crystal & case & theory & remark & Fermi-level-independent charge state within the band gap of Si [e] \\
\hline
regular Si-Si bond with added 2 F near the interface of SiO2 on Si(001) (model 3) & 1.6 Å from interface 1 on the Si side & HISS & one site in one model; shallow levels aren't counted & 0.00 \\